[vdW-DF2] L12 ZrPt3 (Pm-3m): electronic DOS in a window of about ±0.4 eV centered on the Fermi energy = 0.382 states/eV per atom
[MS1] Ag8Al3 (C2/m), neutral Al vacancy (next to 12 Ag), 33-atom cell: electronic DOS in a window of about ±0.4 eV centered on the Fermi energy = 0.279 states/eV per atom
[PBEsol] A15 V3Al, palladium dopant on an aluminum site, 1/8 substitution: electronic DOS in a window of about ±0.4 eV centered on the Fermi energy = 1.366 states/eV per atom, maximum spin magnetic moment on a single atom = 0.000 Bohr magnetons
[SG4] Y4PtAu3 (Pmm2), zinc dopant on a gold site (site 1 of 3), 1/12 substitution: electronic DOS in a window of about ±0.4 eV centered on the Fermi energy = 0.700 states/eV per atom